formula  space group  theory  result
CuCd2InS4  I-42m  DFT-r2SCAN  polaron-renormalized hole effective mass 1.3 mₑ
Li2LaPuSe4  #10  r2SCAN+rVV10 shifted to the HSE06 gap  589 nm index of refraction with vibration direction approximately normal to (100) 2.47; n at 589 nm along the indicatrix axis 10° from the crystallographic c axis 2.67
TiTaVRh  #99  DFT-r2SCAN  stiffness matrix element C13 134 GPa; stiffness matrix element C33 310 GPa
I-42d SiO2(100) on R3m GeTe(11-20)  -  r2SCAN+rVV10  work of separation 0.32 J m⁻²